{"compound": "MgIrSi2", "space_group": "Cmcm", "method": "r2SCAN", "free-carrier plasma energy without interband screening [eV]": 4.66, "minimum unscreened plasma energy over polarizations [eV]": 3.85, "energy of the lowest-lying plasmon [eV]": 20.09, "percentage of solar radiation absorbed by an opaque slab [%]": 50, "VLT (10 nm film) [%]": 34, "bandwidth of hyperbolic dispersion [eV]": 0.00}